DFT results

formula, space group, case, functional, remark, result, experiment
monoclinic C₅H₅FIN, P2₁/m, -, rVV10, -, volume 13 Å³/atom, -
tetragonal CdZnGeSe₄, I4̄, "-4.5% biaxial strain in the (001) plane, other dimensions held", DFT (PBEsol), doubtful, hole mass (harmonic mean over directions) 0.221 m_e, -
orthorhombic WCu₃, Pmmn, on the lattice of WNi3, r2SCAN meta-GGA, -, density of states within about 0.4 eV of the Fermi level 0.704 states/eV per atom, -
Th3P4-type zirconium(IV) nitride, -, -, r2SCAN meta-GGA, -, lattice constant a 6.776 Å; density 7.039 g/cm³; mean distance to the nearest neighbour 2.219 Å; shortest distance from Zr to another atom 2.219 Å, "a = 6.74 Å (cubic (c-Zr3N4)), density = 7.15 g/cm³ (cubic (c-Zr3N4))"